First-principles data

We ran r²SCAN on tetragonal YZr2Rh3 (space group P4/mmm, #123) and found that its average Bader charge of Y is 1.59 e, its average Bader charge of Zr is 1.63 e and its average Bader charge of Rh is -1.61 e.
When Ti2Pd2Cu3 (space group C2/m) is calculated with r²SCAN, the optical absorption per unit volume of a small spherical particle in water between 400 and 700 nm is 10 μm²/μm³ and the optical absorption per unit volume of a small spherical particle in water between 700 and 1350 nm is 4.6 μm²/μm³.
When hexagonal ordered V2Sn0.5Ge0.5C (space group P-6m2, #187) is calculated with r²SCAN, the optical absorption per unit volume of a small spherical particle in water between 400 and 700 nm is 14 μm²/μm³ and the optical absorption per unit volume of a small spherical particle in water between 700 and 1350 nm is 5.8 μm²/μm³.
When orthorhombic nickel orthovanadate (space group Cmce, #64) is calculated with r2SCAN+U, the paramagnetic Curie–Weiss temperature is 2.7 K. Measurements on it find a Curie-Weiss temperature of -30 K (kagomé staircase).
We ran r2SCAN+U on rhombohedral RbIn2UBr6 (space group R3, #146) and found that its on-site magnetic moment m_U is 2.78 μB.
When CeRh2Sn (space group Amm2) is calculated with r²SCAN, the atomic volume is 19.3 Å³/atom.
We ran r²SCAN on orthorhombic ZrNb2Mo2 (space group Cmcm, #63) and found that its imaginary part of the interband dielectric function at 3 eV is 18 and its imaginary part of the interband dielectric function at 5 eV is 17.
When monoclinic Cs2Na3TlO4 (space group P21/c, #14) is calculated with r²SCAN, the zz component of the Tl electric-field-gradient tensor in its principal axis system is 13.2 ×10²¹ V/m² and the thallium electric field gradient (EFG) asymmetry parameter is 0.26.